DFT results

[PET-OMat-S (machine-learned potential)] cubic ordered Sn0.25Si0.75C (space group No. 215): longitudinal sound velocity v_l (polycrystalline) = 9.260 km s⁻¹, shear sound speed (polycrystalline) = 5.817 km s⁻¹, Debye temperature from elastic constants = 837.7 K
[SevenNet-0 (machine-learned potential)] rutile TiO2 (space group P42/mnm), (100) surface, 4.6 Å film: specific surface energy = 0.52 J m-2 [experiment: TiO2 (rutile, P42/mnm): mean surface energy = 2.2 J/m² (anhydrous surface)]